{"compound": "thallium interstitial in amorphous Si₃N₄", "system": "in the +2 charge state, mean over the most stable site of each cell", "method": "r2SCAN meta-GGA", "remark": "this method missed its lab check; a learned potential made the glass; charge or spin leaves the guest in some cells; the guest binds to a flaw of the glass in some cells", "d_min(Tl–X), X = any neighbouring atom [Å]": 2.34}